| formula | case | functional | remark | result |
|---|---|---|---|---|
| amorphous In-Ga-Zn oxide (In:Ga:Zn = 2:1:1) | hydroxyl's H at interstitial H (charge +1) | DFT (r2SCAN) | such values missed their lab check, which had only other elements; a learned potential made the glass; some sites aren't minima in HSE06; some sites include a lasting rearrangement of the glass | size of the quadrupole coupling C_Q of ²H (mean over 33 sites) 0.233 MHz; size of the quadrupole coupling C_Q of ²H (lowest of 33 sites) 0.142 MHz; size of the quadrupole coupling C_Q of ²H (highest of 33 sites) 0.299 MHz; scatter (1σ) of the size of the quadrupole coupling C_Q of ²H (over 33 sites) 0.048 MHz; size of the quadrupole coupling C_Q of ²H (mean over the 7 sites where its O is bonded to 2 In and 1 Zn) 0.234 MHz; size of the quadrupole coupling C_Q of ²H (mean over the 8 sites where its O is bonded to 3 In) 0.257 MHz |
| amorphous indium zinc oxide with an atomic In:Zn ratio of 1:5 | H on metal at an O vacancy holding two H (charge +2) | DFT (r2SCAN) | such values missed their lab check, which had only other elements; a learned potential made the glass; some sites include a lasting rearrangement of the glass | size of the quadrupole coupling C_Q of ²H (mean over 6 sites) 0.047 MHz; size of the quadrupole coupling C_Q of ²H (lowest of 6 sites) 0.031 MHz; size of the quadrupole coupling C_Q of ²H (highest of 6 sites) 0.056 MHz; scatter (1σ) of the size of the quadrupole coupling C_Q of ²H (over 6 sites) 0.009 MHz |